Formula, Symmetry, Case, Theory, Remark, Total net spin on oxygen atoms [electrons], Total net spin on silicon atoms [electrons]
diamond cubic Si, Fd-3m, "vacancy of Si next to interstitial O, charge +1, spin 1/2, about C2v symmetry", PBEsol on HSE06 geometries, another electronic state than HSE06's, 0.02, 0.98